## single H adatom on the Rh(100) surface
r2SCAN+rVV10 results
remark: the program warned about an electronic state
distance to the nearest Rh atom (at the easiest hop's saddle): 1.84 Å
height above the clean surface's outermost atom (at the easiest hop's saddle): 0.77 Å
Bader charge (at the easiest hop's saddle): -0.17 e
magnitude of its Hirshfeld spin moment (at the easiest hop's saddle): 0.00 μB